DFT results

formula  system  functional  remark  result
amorphous SiO2 with 4.1 Si-CH3 per nm²  I atom (in HfI3; bonded to Hf; one of 3 alike) of reacted HfI4 (split into HfI3 (on O) and I (on Si)), coverage 0.69 per nm²  PBEsol ΔSCF on r2SCAN+rVV10 geometries  its lab check passed, but had no case like this; one small patch, and a learned potential made the glass; other products may be lower  I 3d5/2 XPS binding energy referred to the vacuum level of the surface before adsorption and calibrated to a single measured peak 625.06 eV
clean (110) surface of NiAl  I atom (in I3Ti; bonded to Ti, and to Ni of the surface) of reacted TiI4 (split into I3Ti (on Ni) and I (on Al and Ni)), adsorbed at a surface density of 1.08 × 10¹⁴ per cm²  PBEsol ΔSCF on r2SCAN+rVV10 geometries  its lab check passed, but had no case like this; other products may be lower  I 3d5/2 core-level binding energy relative to EF (calibrated against one experimental peak) 619.82 eV
OH-terminated m-HfO2(-111) (terminal OH: 2.3 nm⁻², bridging OH: 2.3 nm⁻²)  I atom (in HfI3; bonded to Hf, and to Hf of the surface; one of 2 alike) of reacted HfI4 (split into HfI3 (on Hf and O) and I (on Hf)), adsorbed at a surface density of 0.76 × 10¹⁴ per cm²  HSE06 ΔSCF on r2SCAN+rVV10 geometries  its lab check passed, but had no case like this; other products may be lower  I 3d5/2 XPS binding energy referred to the vacuum level of the surface before adsorption and calibrated to a single measured peak 624.49 eV
ZrO2(-111) (monoclinic, hydroxylated, bridging OH at 4.5 nm⁻²)  I atom (no bond to the surface; accepting 3 H bonds from O) of reacted SiH2I2 (split into SiH2 (on O and Zr), I (on Zr) and I (with no bond to the surface)), adsorbed at a surface density of 0.75 × 10¹⁴ per cm²  HSE06 ΔSCF on r2SCAN+rVV10 geometries  its lab check passed, but had no case like this; other products may be lower  I 3d5/2 XPS binding energy referred to the vacuum level of the surface before adsorption and calibrated to a single measured peak 622.73 eV
pristine NiSi(010) in the Pnma setting with b as the smallest lattice parameter  I atom (bonded to Si of the surface) of intact adsorbed SiH2I2, adsorbed at a surface density of 0.89 × 10¹⁴ per cm²  r2SCAN ΔSCF on r2SCAN+rVV10 geometries  its lab check passed, but had no case like this; the thin slab distorts; the surface is metastable, as it has a lower form; partly dissociated, with a bond stretched by over 18%; at best metastable, as a reacted form is lower  I 3d5/2 core-level binding energy relative to EF (calibrated against one experimental peak) 619.66 eV
(2×2) phase of fcc-site O on Ir(111) at 1/4 ML coverage  I atom (bonded to 3 Ir of the surface) of reacted HfI4 (split into HfI3 (on Ir and O) and I (on Ir)), adsorbed at a surface density of 0.98 × 10¹⁴ per cm²  r2SCAN ΔSCF on r2SCAN+rVV10 geometries  its lab check passed, but had no case like this; other products may be lower  I 3d5/2 core-level binding energy relative to EF (calibrated against one experimental peak) 619.75 eV
clean (110) surface of RuAl  I atom (bonded to 2 Ru of the surface) of reacted SiH2I2 (split into SiH (on Ru), H (on Ru), I (on Ru) and I (on Al and Ru)), adsorbed at a surface density of 1.00 × 10¹⁴ per cm²  r2SCAN ΔSCF on r2SCAN+rVV10 geometries  its lab check passed, but had no case like this; other products may be lower  I 3d5/2 core-level binding energy relative to EF (calibrated against one experimental peak) 619.59 eV
bare Si(100), with buckled dimers (p(2×2))  I atom (bonded to Si, and to Si of the surface) of intact adsorbed SiH2I2, coverage 0.85 per nm²  r2SCAN ΔSCF on r2SCAN+rVV10 geometries  its lab check passed, but had no case like this; at best metastable, as a reacted form is lower  I 3d5/2 XPS binding energy referred to the vacuum level of the surface before adsorption and calibrated to a single measured peak 626.04 eV
a-Al2O3 with OH coverage of 7.2 nm⁻²  I atom (bonded to Si) of intact adsorbed SiI4, adsorbed at a surface density of 0.90 × 10¹⁴ per cm²  PBEsol ΔSCF on r2SCAN+rVV10 geometries  its lab check passed, but had no case like this; one small patch, and a learned potential made the glass; the surface is metastable, as it has a lower form; at best metastable, as a reacted form is lower  I 3d5/2 XPS binding energy referred to the vacuum level of the surface before adsorption and calibrated to a single measured peak 623.52 eV
Ru(0001), with a quarter layer of O in hcp hollows (2×2)  I atom (bonded to 3 Ru of the surface; one of 3 alike) of reacted TiI4 (split into ITi (on O and Ru) and 3 × I (on Ru)), coverage 0.99 per nm²  r2SCAN ΔSCF on r2SCAN+rVV10 geometries  its lab check passed, but had no case like this; other products may be lower  I 3d5/2 core-level binding energy relative to EF (calibrated against one experimental peak) 619.66 eV
bare Cu(111)  I atom (bonded to 3 Cu of the surface; one of 4 alike) of reacted SnI4 (split into I2Sn (on Cu) and 2 × I (on Cu)), coverage 1.14 per nm²  r2SCAN ΔSCF on r2SCAN+rVV10 geometries  its lab check passed, but had no case like this; other products may be lower  I 3d5/2 core-level binding energy relative to EF (calibrated against one experimental peak) 619.42 eV
Mo(110) slab with a p(2×1) array of O adatoms in threefold-coordinated hollows (½ monolayer)  I atom (bonded to Hf) of intact adsorbed HfI4, adsorbed at a surface density of 0.89 × 10¹⁴ per cm²  r2SCAN ΔSCF on r2SCAN+rVV10 geometries  its lab check passed, but had no case like this; a charge-transfer final state, so the main line may lie higher  I 3d5/2 core-level binding energy relative to EF (calibrated against one experimental peak) 619.28 eV
gaseous tantalum pentaiodide (TaI5)  I atom (bonded to Ta; I-Ta 2.71 Å; one of 2 alike), isolated molecular species  HSE06 ΔSCF on r2SCAN+rVV10 geometries  its lab check passed, but lacked some of these elements  I 3d5/2 core ionization energy (vacuum-level reference, calibrated using one measured peak) 625.72 eV; I 3d5/2 BE shift (reference: I attached to H in HI vapor) -1.84 eV